First-principles data

Mn2V3O8 (P31c), gap: HSE06, wavelength: 202, period: 105, width: 31, height: 157; r2SCAN+U with the gap of HSE06, with independent particles; refractive index n of the film at 202 nm: 1.95; k_film(202 nm): 1.01